Simulation summary

Q: What does DD-RSH-CAM give for a sodium substitutional on boron (NaB) in c-BN?
A: The PL band width W(300 K) for electron capture by the -1 state is 0.71 eV.

Q: What does hybrid DFT (HSE06) give for the magnesium–fluorine complex (Mg_Zn–Fᵢ) in InGaZnO₄ (indium gallium zinc oxide) (P2/m, monoclinic) (Ga and Zn ordered in rows, charge 0, spin 1/2, about C1 symmetry, nucleus: Zn with 5 O at 1.96 to 2.08 Å, 2.08 Å from the atom with the most spin) (remark: a lower, rearranged state exists; the isotropic part lacks core polarization)?
A: The ⁶⁷Zn HFC tensor eigenvalue of least magnitude is -22.0 MHz, the intermediate-magnitude principal value of the ⁶⁷Zn hyperfine tensor is -25.0 MHz and the principal component of A(⁶⁷Zn) with the largest absolute value is -26.9 MHz.

Task: estimate the DFT (PBEsol) result for the band of the rock of NH2 bonded to Si (the 2nd highest in wavenumber of 3 such; one mode per cell) at the reacting site after the step N-H* + Hf(NEtMe)4 → N-Hf(NEtMe)3* + HNEtMe on (0001)-oriented β-Si₃N₄ with 6.0 NH₂ and 6.0 NH surface species per nm² (1.5 nm² cell) (remark: not checked against measurements; the product may have lower forms; less sure, as it couples to atoms that were held).
Answer: infrared intensity per cell for polarization perpendicular to the surface 1.5 km/mol

Q: What does r²SCAN-D4//ωB97X-D3(BJ) give for the gas-phase ion-pair formation e⁻ + C6H5F → Ph⁺ + F⁻ + e⁻ (parent molecule: fluorobenzene) (remark: not checked against measurements)?
A: The 0 K thermochemical threshold energy is 10.27 eV.